Calculated properties

ordered RbLiSe0.5Te0.5 (space group P4mm, No. 99) by PBEsol+D3(BJ) -> formation energy -1.26 eV per atom
RuAu (space group P4/nmm) by PET-OMat-S (machine-learned potential) -> formation energy 0.17 eV per atom
Ag2HgSnSe3S (space group Cm, No. 8) by HSE06 -> formation energy -0.33 eV per atom
ordered Mg0.5Hg0.5Se (space group Pmn21, No. 31) by HSE06 -> formation energy -0.86 eV per atom
LaHgAsO (space group P4/nmm) by r2SCAN+rVV10 -> formation energy -1.86 eV per atom
RbBrF2 (space group R-3m, No. 166) by SevenNet-l3i5 (machine-learned potential) (remark: doubtful: it relaxed to a cell whose proportions differ from the given one's by over 8%) -> formation energy -1.78 eV per atom
MgZn5O6 (space group P3m1, No. 156) by N12 (remark: doubtful: it includes the strain energy of another functional's geometry) -> formation energy -1.66 eV per atom
Na3Nb2BiO9 (space group P-3m1, No. 164) by LAK (remark: doubtful: it includes the strain energy of another functional's geometry) -> formation energy -2.15 eV per atom
Ca2PtNi3 (space group R-3m, No. 166) by HSE06 -> formation energy -0.36 eV per atom
Cd2Pb2S3Se (space group Pmm2) by PBEsol -> formation energy -0.42 eV per atom
TiRuCN (space group P-3m1, No. 164) by HSE06 (remark: doubtful: it includes the strain energy of another functional's geometry) -> formation energy -0.16 eV per atom
Y2B3C (space group Imm2, No. 44) by PBEsol -> formation energy -0.55 eV per atom